First-principles data

Formula & Space group & Case & Theory & Remark & Result \\
\hline
In_P in the vicinity of the Al₂O₃/InP(001) (In-terminated) interface & - & 4.7 Å into the InP from interface 2, the lower cation-terminated (001) face of InP against Al2O3, at a site bonded to 4 In & HISS & one site in one model; a metastable level in HSE06; includes a wider rearrangement of the stack; not converged with the cell's size; the same calculation in HSE06 missed its lab check & transition level above valence band of InP (+3/+1) 0.62 eV \\
F elimination from adsorbed IrF₆ to adsorbed IrF₅ on Si-terminated IrSi(011) (lattice axes b < a < c) carrying 7.6 I/nm² & - & 1.57 nm² cell & harmonic transition-state theory on rev-vdW-DF2 & this method missed its lab check on clean surfaces' barriers; the layer rearranges into a higher form than its reference, and a lower one may exist; may be too fast, as any rise to the separated fragments isn't counted & log10 of the forward rate constant in s⁻¹ (200 °C) 10.3; log10 of the forward rate constant in s⁻¹ (300 °C) 10.7; log10 of the forward rate constant in s⁻¹ (400 °C) 11.0 \\
As vacancy near the interface of Al₀.₂₅Ga₀.₇₅As strained in-plane to the GaAs(001) lattice & - & 3.5 Å into the GaAs from interface 1, at a site bonded to 4 Ga & HISS & one site in one model; a metastable level in HSE06; the same calculation in HSE06 missed its lab check & transition level above valence band of GaAs (+3/+2) 0.27 eV; transition level above valence band of GaAs (+2/+1) 0.07 eV; transition level above valence band of GaAs (+1/0) 1.01 eV; transition level above valence band of GaAs (0/-1) 0.92 eV \\
4H-SiC & P63mc & Mg on Si's site next to Sc on Si's site, 4H polytype, charge -1, spin 1, on the hexagonal site of Si and the quasi-cubic site of Si, about C1 symmetry, nucleus: Si with 4 C at 1.80 to 1.89 Å, 1.8 Å from the atom with the most spin & DD-PBE0 on HSE06 geometries & the ground state is unsure; the isotropic part lacks core polarization & isotropic ²⁹Si hyperfine coupling a 12.8 MHz; axial ²⁹Si hyperfine coupling b (A∥ = a + 2b) 0.20 MHz \\
amorphous In-Ga-Zn-O (In:Ga:Zn = 2:1:3) & - & O atom (bonded to 2 In and 1 Zn; 3.13 Å from the defect) at an O vacancy holding one H (charge +1; as H on metal; the missing O was bonded to 3 In; nearest metals In at 2.1 Å, In at 2.2 Å, In at 2.6 Å, Ga at 2.7 Å and Ga at 3.2 Å) & r2SCAN & not checked against measurements; a learned potential made the glass; without the cell's charged background, about 0.2 eV higher per unit of positive charge; with the core hole its sign may differ & initial-state O 1s binding-energy shift (relative to its element's mean in the defect-free film) -0.05 eV; initial-state O 1s binding-energy shift (relative to the same atom without the defect) 0.18 eV \\
HF-mediated Zn–Se bond scission in the ZnSe model cluster Zn(OH)(H₂O)₂-SeH in water & - & 3 further explicit waters, etchant at 1 mol/L, a path on which the metal first binds the new group & ωB97M-V/C-PCM//B3LYP-D4 & this method missed its lab check; the metal has fewer neighbors than in many solids, so may react far more easily than its film; the metal may hold too few waters; ωB97M-V's barriers on metals are below measured ones & Gibbs energy barrier at 25 °C (largest rise from the reactants or any minimum reached first) 63.6 kJ/mol; log10 of the Eyring rate per bond in s⁻¹ (25 °C, 1 mol/L of etchant) 1.7 \\
reaction 2 NiCp(NO)(g) + 3 AlI3(g) + 21/2 H2(g) → Ni2Al3(s) + 2 CpH(g) + 2 NH3(g) + 2 H2O(g) + 9 HI(g) & - & - & RPBE//rev-vdW-DF2 & this method missed its lab check, putting depositions too far uphill & electronic reaction energy -1.14 eV; reaction free energy with each gas at 1 bar (200 °C) -0.50 eV; reaction free energy with each gas at 1 bar (300 °C) -0.54 eV; reaction free energy with each gas at 1 bar (400 °C) -0.56 eV \\
isolated slab with 6 metal-atom layers built from bulk P21/c ZrO₂ in the (001) orientation & - & 2×1 cell, bare, doped with 1 Be for Zr and 1 O vacancy per 54 Å² cell, dopants in the middle layers & r2SCAN+rVV10 & not checked against measurements; the doped film is only metastable & mean effective coordination number of Be 3.0; mean bond length of Be 1.570 Å; mean Bader charge of Be 1.73 e; shortest distance from Be to O vacancy 2.81 Å; mean change in the bond vectors far from the dopants 0.13 Å \\
SF₆ adsorbed on aminated monoclinic HfO₂ (001) with surface densities of 3.8 bridging NH₂ and 3.8 bridging OH per nm² & - & coverage 0.95 per nm², intact & rev-vdW-DF2//r2SCAN+rVV10 & not checked against measurements; the surface is metastable, as it has a lower form & adsorption energy (negative if bound) -0.22 eV \\
amorphous In-Ga-Zn-O (In:Ga:Zn = 3:1:1) & - & O atom (neighbours Ga at 1.86 Å (which has 4 O), Zn at 1.92 Å (4 O), In at 2.09 Å (6 O); 2.47 Å from the defect) at an O vacancy holding two H (charge 0; as two H on metals; the missing O was bonded to 1 In and 2 Ga; nearest metals Ga at 2.0 Å, Ga at 2.2 Å, In at 2.7 Å, In at 3.4 Å and In at 3.6 Å) & HSE06 ΔSCF on r2SCAN geometries & not checked against measurements; a learned potential made the glass & core-level O 1s binding-energy shift (relative to its element's mean in the defect-free film) -0.25 eV \\
bare bixbyite Y2O3(111) & - & etch step CH3Cl(g) → CH3 (on 1 O) + Cl (on 3 Y) (CH3Cl breaking its C-Cl bond), 1.94 nm² cell & r2SCAN+rVV10 & - & zero-point correction to the activation barrier (from the adsorbed state) -0.08 eV; zero-point correction to the transition-state energy (relative to the separated reactants) -0.05 eV; zero-point correction to the adsorption energy before reaction 0.03 eV; zero-point correction to the reaction energy (from the separated reactants to the product) 0.04 eV \\
gaseous Ni(OH)(iPr-amd) & - & name: (N,N'-diisopropylacetamidinato)(hydroxo)nickel & ωB97M-V without VV10//ωB97X-D3(BJ) & - & dipole moment 4.26 D \\
the gas-phase dissociation TeH(OtBu)⁻ → TeH⁻ + OtBu & - & - & ωB97M-V//ωB97X-D3(BJ) & not checked against measurements & dissociation energy at 0 K 0.81 eV \\
HfSi2 & Cmcm & free-standing 1.09 nm thick (001) film, 6 atomic layers, 300 K, current along [100] & PBEsol + non-self-consistent spin-orbit coupling on rescaled r2SCAN geometries & not checked against measurements & ballistic conductance per width 4.82 G₀/nm; ballistic conductance per cross-sectional area 0.344 ×10¹⁵ S/m²; ratio to the bulk's ballistic conductance per area 0.932; ratio to the bulk's conductivity (at the same constant relaxation time) 0.820 \\
•As(Ga2As) dangling bond near the Al$_2$O$_3$/GaAs(001) interface with As termination & - & 1.2 Å into the GaAs from interface 1, the upper As-terminated (001) face of GaAs against Al2O3, total charge 0, reaction: As• + HF → As-F + H & r2SCAN + harmonic transition-state theory & one path at one site in one model; the released atom ends up bonded, not free; an end point may not be fully relaxed; more than one step, with one saddle converged; only H's modes are counted; no tunnelling; not checked against measurements & kinetic isotope effect on the reverse rate, hydrogen over deuterium (at 125 °C) 2.0; kinetic isotope effect on the reverse rate, hydrogen over deuterium (at 400 °C) 1.6 \\
silicon-rich hydrogenated amorphous silicon nitride (SiN:H) with 13% H (modelled as Si52N56H16) & - & reaction Si-Si + NH3 → Si-NH2 + H-Si of one molecule with one Si-Si bond, lowest found in a search over such bonds & r2SCAN on r2SCAN+rVV10 geometries & the same calculation in r2SCAN+rVV10 missed its lab check on reaction energies; the glass is a bond-switching model & reaction energy (from the free gas and the empty glass, negative if favourable) -2.20 eV \\
low quartz (SiO₂) & - & Zr-Zr pair (Zr_Si–Zr_Si), charge -1, spin 1/2, about C1 symmetry, nucleus: O with 2 Si at 1.61 to 1.62 Å, 3.58 Å from the atom with the most spin & HSE06 & a lower, rearranged state exists & isotropic ¹⁷O hyperfine coupling a -12.2 MHz; axial ¹⁷O hyperfine coupling b (A∥ = a + 2b) -0.91 MHz; quadrupole coupling eQVzz/h of ¹⁷O -5.23 MHz; field-gradient asymmetry η 0.28; net spin on the atom (in its Voronoi cell) 0.021 electrons; net s spin on the atom (in its PAW sphere) 0.001 electrons \\
the reaction Al(EtCp)* → Al* + (EtCp)* on Al-terminated NiAl(100) & - & - & RPBE//rev-vdW-DF2 & an adsorbate's ring lies on the surface, and has nearly left its metal; the barrier may be far too high, as the path may not begin at the reactant's lowest pose & activation barrier from the adsorbed reactant 0.02 eV \\
HfF₄ (100) surface & - & ligand transfer F* + AlCl2(CH3) → Cl* + AlFCl(CH3), which hands Cl to a top Hf atom (originally bonded to 6 F), 1.52 nm² cell & rev-vdW-DF2//r2SCAN+rVV10 & r2SCAN+rVV10 missed its lab check on barriers & activation barrier (from the start of the path) 0.11 eV; transition-state energy (relative to the separated reactants) -1.10 eV; reverse barrier (from the adsorbed products) 0.43 eV; overall barrier (largest rise from any state to a later one, desorption included) 1.53 eV \\
planar-constrained hexagonal h-GaN with 12.5% of the cations replaced by Be and 12.5% by Ge & - & stress-free, one quasi-random Ga36Be6Ge6N48 cell & PBEsol & not checked against measurements & energy relative to the wurtzite phase 435.2 meV per formula unit \\
reaction AlH3(N(CH3)3)* → AlH3* + N(CH3)3* on Al-terminated θ-CuAl2(001) precovered with 21.9 Cu per nm² & - & 1.46 nm² cell & rev-vdW-DF2 & the layer has a lower arrangement that the search missed; the surface itself rearranges; counts from the reactant's rearranged layer; the layer is metastable & Al-N distance in the transition state (breaking bond) 3.03 Å; magnitude of the transition state's imaginary frequency (rigid slab) 68 cm-1; net Bader charge on the adsorbate in the transition state 0.25 e; zero-point correction to the forward barrier -0.07 eV \\
water attack facilitated by NH₃(aq) on the SiN_x model cluster Si(NH₂)₂F-N(SiH₃)₂ with rupture of the Si–N bond & - & 3 further explicit waters, etchant at 1 mol/L, associative path & r2SCAN-D4/SMD//B3LYP-D4 & this method missed its lab check; the change with temperature is unreliable; probably overstates the barrier, as another protonated group would leave first; ωB97M-V's Si-N barriers are far below those from measured etch rates & log10 of the Eyring rate per bond in s⁻¹ (80 °C, 1 mol/L of etchant) 3.0 \\
Si(100)-2×1 fully covered by F-Si-Si-F dimers & - & one impact of a neutral 50 eV Ar atom, incident along the normal, aimed at a point 0.1 Å from the highest Si atom, on a line that passes 0.59 Å from F 1.5 Å above the top and 0.10 Å from Si at the top, slab at 0 K, at the moment of the greatest force on the projectile & r2SCAN+rVV10 on r2SCAN geometries & not checked against measurements; one trajectory, not a mean & potential energy (relative to the slab at rest and the projectile far away) 15.65 eV \\
GaN & - & Mn-N pair (Mn_Ga–Nᵢ), charge 0, spin 5/2, about C1 symmetry, nucleus: Mn with 5 N at 1.89 to 2.07 Å, part of the defect and with the most spin & DD-PBE0 on HSE06 geometries & not checked against measurements; a state with opposed spins is lower; not HSE06's ground state; the sign means little, as η is near 1 & quadrupole coupling eQVzz/h of ⁵⁵Mn -27.7 MHz \\